Simulation summary

* ordered Hf0.5Zr0.5O2 (P-1, No. 2), Re substitutional on Zr (Re_{Zr}), ordered alloy: r²SCAN with HSE06 band edges zero-phonon energy for hole capture at a centre of charge 0 2.99 eV, relaxation energy for hole capture in charge state 0 1.32 eV, mean energy of the phonons coupled to hole capture by a centre of charge 0 51 meV, lower bound on the electron–phonon coupling strength (Huang–Rhys S) for hole capture at defect charge 0 25.6, classical hole capture barrier from the configuration coordinate diagram (initial charge 0) 0.54 eV, emission bandwidth at 300 K for hole capture by a center of charge 0 0.70 eV
* aqueous-phase Si–O bond cleavage by H2O in a Si(CH3)2F-OSiH3 cluster model of low-k organosilicate glass, model with 3 extra explicit waters, reacting associatively in pure water: PBE0-D3(BJ)/SMD//B3LYP-D4 (remark: this method missed its lab check; the change with temperature is unreliable) lg(k/s⁻¹) per bond from Eyring theory in pure H2O at 80 °C -2.3, lg(k/s⁻¹) per bond from Eyring theory in pure H2O at 160 °C -1.0
* fluorinated bixbyite Y2O3(111) with a bridging fluorine density of 3.1 × 10¹⁴ cm⁻², C atom (in C2H5S; bonded to 2 H, C and S) of reacted EtSH (split into C2H5S (on Y) and H (on O)), surface coverage 0.52 nm⁻²: HSE06 ΔSCF on r²SCAN+rVV10 geometries (remark: its lab check passed, but had no case like this; other products may be lower) C 1s core-level binding energy (CLBE, from the surface's pre-adsorption vacuum level, aligned to one measured peak) 290.03 eV
* (10-10) face of α-quartz SiO2 carrying 7.6 vicinal silanol groups per nm², etch step (*O)2Si(OH)2 + H2O(g) + H2O(g) → (*O)Si(OH)3 + *OH + H2O(g) (H2O breaking the Si-O back bond, with a second H2O as the proton's relay; once the site has reacted with 1 H2O), 1.31 nm² supercell: r²SCAN+rVV10 calculated thin-slab bandgap (before the etch step, surface states included) 6.34 eV, calculated HOMO–LUMO gap of the thin slab at the transition state, including surface states 5.70 eV, calculated band gap Eg of the thin slab after reaction (surface states included, any gas-phase product removed) 6.22 eV
* HfO2 (Pca21), N on O's site next to Sr on Hf's site, charge 0, spin 1/2, on the O site with 3 Hf at a mean 2.10 Å, about C1 symmetry, nucleus: Hf with 7 O at 1.99 to 2.66 Å and 1 N at 2.17 Å, 2.17 Å from the atom with the most spin: HSE06 (remark: the electron may be partly the host's own) atomic spin population (Voronoi partitioning) -0.003 electrons, d contribution to the site's PAW-sphere spin magnetisation -0.004 electrons
* H/Si(100)-(2×1) at 1 ML coverage (one H on each dimerized Si), those unreacted Si-H bonds that were held in place (3 per cell) around the step Si-H* + MoCl5 → Si-MoCl4* + HCl, 1.2 nm² supercell: finite-field PBEsol (remark: not checked against measurements; the product may have lower forms; each bond is taken as a local mode) summed IR stretch intensity (after the step, E ⊥ surface) 14 km/mol
* process HBr + Cd(OH)(SH)(H2O)2 → H2S + CdBr(OH)(H2O)2 in the aqueous phase, purely implicit solvation in pure water, undissociated molecules at 1 M: ωB97M-V/C-PCM//B3LYP-D4 (remark: checked against only a few measurements) free-energy change ΔG from reactants to products at 25 °C -63.9 kJ/mol
* MgZnO2 in space group Pmc2₁ with 3.12% Nb substitution on the Mg sublattice, 6.6×10²⁰ cm⁻³, ordered alloy, periodic dopants in charge state q = 0, undoped lattice parameters from r2SCAN, w/o SOC: TASK on r²SCAN geometries (remark: not checked against measurements) ΔE_VBM (doped minus undoped, host cores aligned) -0.014 eV, band-unfolding weight of the VBM state 93 %, proportion of the VBM wavefunction residing on Nb 0.0 %, VBM exchange splitting ΔEex (minority − majority) 0.001 eV, EC(doped) − EC(undoped) with the host cores aligned -0.090 eV, band-unfolding weight of the CBM state 97 %